Q: What does PBEsol give for Cl2INa3 [C2/c]?
A: The energy of mixing from NaCl and NaI in the Fm-3m structure is 32.75 meV/atom.